{"formula": "orthorhombic ZnHgBeTe3(010) surface", "sg": "Imm2", "case": "6.4 Å slab", "xc": "sX-LDA", "calculated E_gap [eV]": 1.53}
{"formula": "In7AlAs8", "sg": "R3m", "case": "neutral As vacancy (site 4 of 8), 48-atom cell, from the pure elements", "xc": "DFT-LDA", "remark": "doubtful: it includes the strain energy of another functional's geometry", "defect formation energy [eV]": 2.73}
{"formula": "monoclinic Ag3SrBa2O6", "sg": "C2/m", "xc": "GGA-PBEsol", "remark": "doubtful: it relaxed to a cell whose proportions differ from the given one's by over 8%", "longitudinal wave speed c_L in a polycrystal [km s⁻¹]": 4.919, "isotropic aggregate V_S [km s⁻¹]": 2.718, "Debye temperature (elastic) [K]": 360.1}
{"formula": "hexagonal InZr4C2Se", "sg": "P-6m2", "case": "neutral In vacancy, 32-atom cell, chemical potentials of the pure elements", "xc": "PET-OMAD-S (machine-learned potential)", "defect formation energy [eV]": 2.46}
{"formula": "ScBr3", "case": "Te dopant on a Br site in a sheet, 1 of 24 replaced", "xc": "sX-LDA", "ionisation energy [eV]": 6.96}
{"formula": "monoclinic Nb2Ti4CN5(100) surface", "sg": "C2/m", "case": "13.6 Å slab", "xc": "r²SCAN", "density of states N(E) averaged over approximately E_F ± 0.2 eV [states/eV per atom]": 0.416}
{"formula": "tetragonal BiAu3Mg2", "sg": "P4/mmm", "xc": "rVV10", "density of states N(E) averaged over approximately E_F ± 0.2 eV [states/eV per atom]": 0.363}
{"formula": "orthorhombic Ag2CoNb4", "sg": "Cmmm", "xc": "r²SCAN", "density of states N(E) averaged over approximately E_F ± 0.4 eV [states/eV per atom]": 0.972, "excess enthalpy over a mechanical mixture of P6/mmm Nb4Co3 and P6/mmm Nb4Ag3 [meV/atom]": 75.46}